Task: estimate the HSE06 on r2SCAN geometries result for a Ga atom (bonded to 4 O; 2.48 Å from the defect) at an O vacancy (charge +2; the missing O was bonded to 1 In and 2 Ga; nearest metals In at 2.3 Å, Ga at 2.5 Å, Zn at 2.9 Å, Ga at 3.1 Å and Ga at 3.5 Å) in amorphous InGaZnO4 of low density (5.53 g/cm³) (remark: such values missed their lab check; a learned potential made the glass).
Answer: ⁷¹Ga QCC (C_Q) 20.2 MHz